Task: estimate the r2SCAN result for oxygen-vacancy–hydrogen complex near the amorphous SiO2/amorphous InGaZnO4 interface (model no. 2) (3.2 Å into the amorphous InGaZnO4 from interface 1) (remark: one site in one model; the defect moves or rebonds away from this site; an unsure charge correction; a lower structure may be missing; the passivant doesn't stay bonded at the defect; includes a wider rearrangement of the stack; not checked against measurements).
Answer: binding energy (positive if bound) relative to interstitial H 5.0 Å into the amorphous InGaZnO4 (Fermi level at the VBM of amorphous InGaZnO4) 0.02 eV, binding energy (positive if bound) relative to interstitial H 5.0 Å into the amorphous InGaZnO4 (Fermi level at mid-gap of amorphous InGaZnO4) 0.02 eV and binding energy (positive if bound) relative to interstitial H 5.0 Å into the amorphous InGaZnO4 (Fermi level at the CBM of amorphous InGaZnO4) 0.02 eV